Calculated properties

We ran r²SCAN-D4//PBE0-D3(BJ) on the gas-phase reaction Al(iBu)3 + H2O → Al(iBu)2(OH) + isobutane (remark: not checked against measurements; the reactants first form a complex; the barrier from the reactants' complex may be much higher) and found that its apparent enthalpy barrier of the single step at 298 K, relative to infinitely separated reactants is -28.8 kJ/mol. When La(C₅H₇O₂)(H₂O)₇²⁺ (aq) (tricapped trigonal prismatic, singlet, ligand bound by 2 carbonyl O; ligand, in any protonation state: acetylacetonate) is calculated with ωB97M-V/SMD//B3LYP-D4 with 12 explicit outer waters, the total outer-water charge (IAO) is 0.27 e. When an O atom (neighbours Ga at 1.84 Å (which has 3 O), Ga at 1.90 Å (4 O), Ga at 1.92 Å (4 O); 2.83 Å from the defect) at an O vacancy (charge +1; the missing O was bonded to 3 Ga; nearest metals Ga at 1.8 Å, Ga at 1.9 Å, Ga at 2.1 Å, Zn at 2.7 Å and Ga at 3.6 Å) in amorphous oxide with a metal composition of In:Ga:Zn = 1:2:1 is calculated with DFT (r2SCAN) (remark: not checked against measurements; a learned potential made the glass; this form is never the stable one in HSE06), the ¹⁷O isotropic hyperfine coupling constant is -58.1 MHz, the oxygen-17 principal hyperfine parameter A of smallest magnitude is -46.1 MHz, the principal value of A(¹⁷O) with the second-largest magnitude is -46.5 MHz and the ¹⁷O hyperfine coupling Azz (largest-magnitude principal value) is -81.6 MHz. When AlMe3 adsorbed on GaN(10-10), with one F on each top Ga and one H on each top N (coverage 1.01 per nm², reacted: split into AlC2H6F (with F from the surface, on F) and CH3 (on Ga), 1 Al-C bond opened) is calculated with HSE06-D3//r²SCAN+rVV10 (remark: not checked against measurements; counts from the monomer, though the vapour can be largely dimers; other products may be lower), the reactive adsorption energy relative to the gas-phase molecule (negative = exothermic) is -2.72 eV. When Au/Au(2 ML)/Ru(0001) (single adatom, pseudomorphic film) is calculated with RPBE (remark: the same calculation in r2SCAN+rVV10 missed its lab check on metal adatoms; the adatom is metastable, as it's lower once it enters or rearranges the surface; the added element's arrangement is assumed), the E_ads (vs. isolated atom, negative = bound) is -1.911 eV. We ran DFT (r2SCAN) on a Ga atom (bonded to 4 O; 2.59 Å from the defect) at interstitial H (charge -1; as a hydroxyl; nearest metals Ga at 2.4 Å, Ga at 2.6 Å, Zn at 2.6 Å, In at 2.7 Å and In at 2.8 Å) in amorphous In-Ga-Zn oxide (In:Ga:Zn = 5:1:3) (remark: not checked against measurements; a learned potential made the glass; it may ionize in a larger cell; metals trap two of the electrons, and in HSE06 such forms are almost never as stable as charge +1; includes a lasting rearrangement of the glass; without the cell's charged background, about 0.2 eV higher per unit of positive charge; with the core hole its sign may differ) and found that its Ga 1s binding energy shift in the initial-state approximation, relative to the Ga mean in the pristine film is 0.44 eV and its initial-state Ga 1s core-level binding energy shift relative to the same atom in the defect-free structure is 0.43 eV. When Al₀.₆₇Sc₀.₃₃N (wurtzite), In content 16.7% of cation sites (zero stress, one Al₂₄Sc₁₆In₈N₄₈ special quasirandom structure (SQS), single-domain) is calculated with DFT (r2SCAN) (remark: not checked against measurements), the second-order elastic constant C11 is 282 GPa, the second-order elastic constant C12 is 139 GPa, the second-order elastic constant C13 is 124 GPa, the second-order elastic constant C33 is 209 GPa and the second-order elastic constant C44 is 87 GPa. When the transition state of the gas-phase oxidative addition Pt(CH3)2(cod) + CH4 → PtH(CH3)3(cod) (singlet path; cod: 1,5-cyclooctadiene) is calculated with ωB97X-D3(BJ), the distance between the C and H atoms of the bond being broken is 1.57 angstrom, the C–H Mayer BO (bond being broken) is 0.38, the length of the forming Pt–C bond is 2.21 angstrom, the Mayer bond order of the forming Pt-C bond is 0.67, the length of the forming Pt–H bond is 1.61 angstrom and the Mayer bond order of the forming Pt-H bond is 0.53. We ran ωB97M-V//ωB97X-D3(BJ) on the gas-phase reaction HfI4 + Si(NH2)4 → Hf(NH2)I3 + SiI(NH2)3 (second reactant: a molecular model of an amino group; surface modeled: silicon nitride) (remark: not checked against measurements; the saddle lies below the separated products; another of the model's groups binds in the highest saddle, which may lie too low) and found that its 298 K activation enthalpy for the singlet channel measured from the separated-reactant asymptote is -54.1 kJ/mol. When the gas-phase dissociative ionization e⁻ + MePO3H2 → CH2P(O)(OH)2⁺ (rearranged) + H + 2 e⁻ (parent molecule: methylphosphonic acid) is calculated with r²SCAN-D4//ωB97X-D3(BJ) (remark: not checked against measurements), the thermodynamic threshold energy at 0 K is 12.51 eV. We ran optB88-vdW//rev-vdW-DF2 on CH₃CH(CH₂)NC(CH₃)NCH(CH₃)CH₃ loss from surface-bound Co(CH₃CH(CH₂)NC(CH₃)NCH(CH₃)CH₃), with both fragments remaining adsorbed, on Co/Si-terminated CoSi(100) (remark: the same calculation in rev-vdW-DF2 missed its lab check; DFT didn't follow the whole path) and found that its ETS − EIS, with the adsorbed reactant as initial state is 1.00 eV. We ran hybrid DFT (HSE06) on polar orthorhombic (Pca21) Hf0.5Zr0.5O2 with Y on 6.25% of the cation sites, Ti on 3.12% of the cation sites and compensating vacancies on 1.56% of the O sites (stress-free, one quasi-random Zr15Hf14Y2TiO63 cell) (remark: not checked against measurements) and found that its calculated E_gap (counting any defect levels) is 4.5 eV. We ran r²SCAN+rVV10 on Mo on Ge's site in α-GeTe (space group R3m) (remark: the spin is unsure) and found that its number of unpaired electrons per defect of charge +1 is 3 and its on-site magnetic moment of Mo in the +1 charge state, integrated over the PAW sphere is 2.49 Bohr magnetons. When the gas-phase reaction La(dmamp)3 → La(dmamp)2 + dmamp (dmamp: 1-dimethylamino-2-methyl-2-propoxo) is calculated with ωB97M(2)//PBE0-D3(BJ) (remark: not checked against measurements; the functionals disagree widely), the bond dissociation enthalpy (BDE) at 298 K is 514.9 kJ/mol. We ran PBE0-D3(BJ)/SMD//B3LYP-D4 on the aqueous reaction H2O + [BF(OH)3]⁻ → HF + [B(OH)4]⁻ (undissociated molecules at 1 mol/L in pure water, no explicit solvent) (remark: ωB97M-V favors borates' fluorination far too much, to judge by measurements; the continuum hydrates HF too weakly) and found that its ΔrG(25 °C) is 55.5 kJ/mol. We ran HSE06 ΔSCF on an N atom (bonded to 4 Si at 1.83 to 1.95 Å; 5.4 Å from the defect's centre; 0.6 Å into the amorphous Si3N4 from the interface) at a Si vacancy with added 2 H (charge +1; spin moment 1 μB; 3.8 Å into the Si from the interface) in a stack of Si₃N₄-covered Si(001) (remark: atoms' shifts narrowly missed their lab check; one small model of the interface; the mean of any spin-split line) and found that its N 1s XPS peak shift toward higher binding energy from the average position inside the amorphous Si₃N₄ before the defect is introduced is 1.58 eV. When planar-constrained hexagonal h-AlN with 25% of the cations replaced by Yb (stress-free, Al₃₆Yb₁₂N₄₈ SQS supercell, one configuration) is calculated with r²SCAN+rVV10, the average Bader charge of Al is 2.50 e, the average Bader charge of Yb is 1.91 e and the average Bader charge of N is -2.35 e. We ran DFT (PBEsol) on the band of the antisymmetric Si-Cl stretch of Cl bonded to Si (mixed with the motion of the slab's own bonds; the higher in wavenumber of 2 such; one mode per cell) at the reacting site after the step O-H* + SiCl4 → O-SiCl3* + HCl on amorphous SiO2 with 4.1 OH per nm² (1.5 nm² cell) (remark: such values missed their lab check in r2SCAN+rVV10; one small patch, and a learned potential made the glass; the product may have lower forms; less sure, as it couples to atoms that were held) and found that its harmonic vibrational wavenumber ν̃ is 625 cm⁻¹. When the gas-phase reaction CH3NHCH2CH2N(CH3)CH3 → CH3N(CH3)CH2CH2NCH2 + H2 is calculated with rev-vdW-DF2//PBE0-D3(BJ) (remark: the same calculation in ωB97M-V missed its lab check on main-group barriers), the ΔH‡(298 K), single step is 244.4 kJ/mol. We ran transition-state theory on r²SCAN+rVV10 on the reaction Si-O + HBr → Si-Br + H-O of one molecule with one Si-O bond in amorphous phosphosilicate with a 1:8 phosphorus-to-silicon atom ratio (represented by Si₃₂P₄O₇₄) (scission of a representative 1.61 Å bond, with 4 O around the attacked silicon and 2 Si subtending 158° at the leaving oxygen) (remark: not checked against measurements; the glass is a bond-switching model; no tunnelling or back reaction) and found that its lg A at 900 °C (prefactor A in s⁻¹, incl. ZPVE contribution) is 11.8. We ran PBE0-D3(BJ)//ωB97X-D3(BJ) on the dissociative attachment process e + RuI₂(CO)₄ → I + RuI(CO)₄⁻ in the gas phase (remark: not checked against measurements) and found that its thermodynamic threshold energy at 0 K is -0.65 eV. When substitutional O on the N site complexed with O in an interstitial position in β-Si₃N₄ (space group P6₃/m) (charge -1, on the N site with 3 Si at 1.73 Å, atom: Si with 1 O at 1.61 Å and 3 N at 1.73 to 1.75 Å, part of the defect) is calculated with DFT (r2SCAN), the net Bader charge on Si in the ground state is 3.10 e and the change in Si Bader charge relative to the perfect crystal is 0.02 e. When the reaction Si-O + NH3 → Si-NH2 + H-O of one molecule with one Si-O bond in amorphous phase of Si₂N₂O (one representative site, d(Si–O) = 1.61 Å, ∠Si–O–Si = 122°, attacked Si bound to 3 O + 1 N, leaving O to 2 Si) is calculated with r²SCAN+rVV10 (remark: a learned potential made the glass; other bonds change too), the ZPVE contribution to the reactant-complex energy (w.r.t. the infinitely separated molecule and glass) is 0.18 eV. We ran ωB97M-V/SMD//B3LYP-D4 on the aqueous cleavage of the Si-O bond of Si(CH(CH3)2)(OH)2-OSiH3 (a cluster model of a low-k film or a silane's monolayer) by water (helped by H3PO4) (microsolvated by 3 extra waters, 1 mol/L etchant, associative route) (remark: this method missed its lab check; in ωB97M-V/SMD it lies below a neighboring minimum, so is no barrier from that side) and found that its free-energy change from the separated reactants to the second transition state (Si–O bond scission accompanied by hydrogen transfer) at 25 °C is 90.6 kJ/mol. We ran HISS on oxygen vacancy near the a-Al₂O₃/a-In₃GaZn₂O₈ interface (0.4 Å deep in the a-Al₂O₃ layer measured from interface 2, bonded to 2 Al and 2 Zn) (remark: one site in one model; shallow levels aren't counted; a lower structure may be missing) and found that its thermodynamically stable charge state for all Fermi levels in the gap of amorphous In₃GaZn₂O₈ is 2 e. When phosphorus-doped 2H-MoTe₂ (P63/mmc) at a doping level of 5.4×10²⁰ atoms/cm³ (2.08% Te-site substitution) (layered bulk, periodic dopants (q = 0), undoped r2SCAN+rVV10 cell, w/o SOC) is calculated with LAK on r²SCAN+rVV10 geometries (remark: not checked against measurements; its carriers are neither clearly free nor bound), the energy of the conduction valley at K relative to the band edge (undoped host) is 0.172 eV, the change on doping in the energy of the conduction valley at K relative to the band edge is -0.039 eV and the depth of the valence valley at K below the valence band edge (undoped host) is 0.025 eV. When the gas-phase reaction GaH2(nPr) → GaH + C3H8 is calculated with PBE0-D3(BJ) (remark: not checked against measurements), the one-step activation enthalpy at 298 K is 215.3 kJ/mol and the ΔS^‡ for one step at 298 K, 1 bar is -11 J/(mol K). We ran DFT (r2SCAN) on polar orthorhombic (Pca21) ZrO₂ with Sc on 6.25% of the cation sites and compensating vacancies on 1.56% of the O sites ((001) thin film, in-plane biaxial strain -1%, one Zr₃₀Sc₂O₆₃ quasirandom supercell, homogeneous ferroelectric switching along the Pbcm path in which O²⁻ penetrates the cation planes) (remark: the same calculation in r2SCAN+rVV10 missed its lab check; real films switch at far lower fields) and found that its intrinsic coercive field from max. dE/dP along the path, forward switching is 15.6 MV/cm and its Ec,int from the path's maximum slope, backward direction is 15.4 MV/cm. When an added Bi atom in a-Ta₃₆Si₁₄N₅₀ (relaxed from the largest voids, site-averaged) is calculated with PBEsol on r²SCAN geometries (remark: not checked against measurements; a learned potential made the glass; the glass settled further at some sites), the incorporation energy with respect to bulk Bi is 1.69 eV. When the Cl⁻ + AsBr⁺ ion-pair channel of gas-phase AsClBr under electron impact is calculated with B2GP-PLYP-D3(BJ)//ωB97X-D3(BJ) (remark: not checked against measurements), the thermodynamic threshold energy at 0 K is 8.26 eV. When a two-atom system of uncharged C and Ne in free space (minimum-energy electronic state among those found) is calculated with scalar-relativistic r²SCAN, the highest occupied orbital eigenvalue εH at 1.3 Å is -5.19 eV, the highest occupied orbital eigenvalue εH at 1.4 Å is -5.40 eV, the highest occupied orbital eigenvalue εH at 1.5 Å is -5.59 eV, the highest occupied orbital eigenvalue εH at 1.6 Å is -5.75 eV, the highest occupied orbital eigenvalue εH at 1.8 Å is -6.03 eV and the highest occupied orbital eigenvalue εH at 2 Å is -6.23 eV. When the gas-phase reaction SnMe3(OiPr) → SnMe2(OiPr) + Me is calculated with CCSD(T)//PBE0-D3(BJ), the bond dissociation enthalpy (BDE) at 298 K is 289.5 kJ/mol.